With DFT-r2SCAN, we obtain for LuOF (space group R-3m) a volume of 12.4 Å³ per atom. Calculations on gamma-tellurium(IV) oxide (+2.25% shear strain between [010] and [100]) with DFT (LDA) yield a hole mass (harmonic mean over directions) of 3.740 m_e. With LAK, we obtain for YSc<sub>2</sub>Pd<sub>3</sub> (space group P4/mmm) (+1.6% biaxial strain in the (001) plane, other dimensions held) a density of states within about 0.2 eV of the Fermi level of 0.600 states/eV per atom. Calculations on Cu<sub>8</sub>AgAu (space group P2/m) with SevenNet-0 (machine-learned potential) yield a lowest optical phonon at the zone centre (negative if imaginary) of 43.11 cm⁻¹.